Calculated properties

Formula; Space group; System; Functional; Computed band gap [eV]
Hf2AsP(11-20) slab; R3m; film thickness 9.1 Å; HSE06 hybrid DFT; 0.00
OsBa2H6; Fm-3m; -; N12-SX; 3.15
AlSiCN(11-20) slab; P3m1; film thickness 10.8 Å; HSE06 hybrid DFT; 2.95
Pb5SSe4; I4/m; -; N12; 0.48
AlSiSe; C2/m; -; mTASK; 2.26
V2Ti2HfN5(1 1 0) slab; I4/mmm; film thickness 4.2 Å; DFT-LDA; 0.00
LaTlI; P-3m1; -; GW (G0W0 from PBEsol); 0.23
Ca4GeTeSe4; I4/m; -; optB88-vdW; 1.34
Ca3Sr2Ba4(0 1 0) slab; C2/m; film thickness 7.0 Å; HISS; 0.00
CdZn2Li3Rb3S6; F222; -; SOGGA11; 2.91
Al5AsSb4(1 0 0) slab; Imm2; film thickness 4.3 Å; r2SCAN+rVV10; 1.80
CoZnTe2O6; P21/c; -; PBEsol+SOC; 0.22